Calculated properties

Cd1 Mo1 O6 Te1 (space group P-42_1m), 2D form, number of layers: 2 by HSE06@PBE => IP 8.86 eV